Calculated properties

ZrNiGe4 [P4/mmm], -2% biaxial strain in the (001) plane
functional: rMS-RPBEl
density of states within about 0.2 eV of the Fermi level: 0.401 states/eV per atom

MoW5Ir4Ni2 [Cm], -1.2% biaxial strain in the (001) plane
functional: HSE06
density of states within about 0.4 eV of the Fermi level: 0.568 states/eV per atom

Mg2Ga [P-62m]
functional: mBEEF
remark: doubtful: it includes the strain energy of another functional's geometry
energy relative to the P-62c structure: -4.19 meV/atom

Na2HgMnCl6 [R3]
functional: PBEsol+DMFT
largest lasting moment of a d shell in the paramagnet: 4.831 μB
largest instantaneous moment of a d shell: 4.849 μB